DFT results

With r2SCAN+rVV10, we obtain for Cs1 Fe1 Sc1 Se3 (Cmcm) an E_form of -1.39 eV per atom. With r2SCAN meta-GGA, we obtain for Ba1 N6 Zr4 (Cmcm) an electron DOS mass mde of 1.2 m₀, an electron effective density of states (Nc) at room temperature of 3.1e+19 cm^-3, an energy separation to the next conduction band of 0.00 eV, an effective hole mass of 1.5 m₀, a hole DOS effective mass of 3.2 m₀ and a NV (300 K) of 1.5e+20 cm^-3. Calculations on Mn2NiZnN (P4/mmm) with r2SCAN meta-GGA yield a ρλ along the worst axis of 28.8 ×10⁻¹⁶ Ω m². With r2SCAN+rVV10, we obtain for Br6 K1 Na2 Tl3 (C2/m) a number of electrons in occupied 3p states per K atom of 6.0, a mean energy of the filled potassium 3p states measured from the valence band edge of -12.34 eV, a number of electrons in occupied 6s states per Tl atom of 1.9, a mean energy of the filled thallium 6s states measured from the valence band edge of -3.59 eV, a number of electrons in occupied 6p states per Tl atom of 0.8 and a number of electrons in occupied 4p states per Br atom of 5.6. With r2SCAN meta-GGA, we obtain for Ga1 Hf1 V1 (P4/nmm) a modulus of the V atomic spin moment with SO coupling of 1.12 Bohr magnetons. Calculations on C10H8BrN (P2_1/c) with r2SCAN meta-GGA yield a bandgap (r2SCAN, SOC not included) of 2.40 eV. With r2SCAN meta-GGA, we obtain for Ga1 In1 Sn2 Sr3 (Imm2) a number of electrons in occupied 5s states per In atom of 1.2, a centre of gravity of the occupied In 5s states with respect to the Fermi energy of -6.10 eV, a number of electrons in occupied 5p states per In atom of 2.6, a centre of gravity of the occupied In 5p states with respect to the Fermi energy of -2.52 eV, a number of electrons in occupied 4s states per Ga atom of 1.2 and a centre of gravity of the occupied Ga 4s states with respect to the Fermi energy of -6.73 eV. Calculations on CaPb2SnS4 (P2/m) with HSE06 hybrid DFT yield a calculated bandgap of 0.42 eV. Calculations on Ni1 O2 Rb3 (P4_12_12) with r2SCAN meta-GGA yield an O quadrupolar coupling magnitude of 2.59 MHz and a position of the highest-frequency peak in the oxygen NQR spectrum of 0.769 MHz. Calculations on Cr1 Fe1 V4 (P4/mmm) with r2SCAN meta-GGA yield a ρλ along the worst axis of 16.7 ×10⁻¹⁶ Ω m² and a transport spin polarization Pt of 3 %. Calculations on Ag3 Co1 F6 (P2_1/c) with HSE06 hybrid DFT yield a calculated min. direct gap of 2.56 eV. Calculations on NaTlPuCl6 (P-31c) with r2SCAN+U yield a Vzz at the Na nucleus of 0.167 ×10²¹ V/m², a Na quadrupolar asymmetry parameter ηQ of 0.59, a Na quadrupolar coupling magnitude of 0.420 MHz, a position of the highest-frequency peak in the sodium NQR spectrum of 0.222 MHz, a Vzz at the Tl nucleus of -0.96 ×10²¹ V/m² and a Tl quadrupolar asymmetry parameter ηQ of 0.74.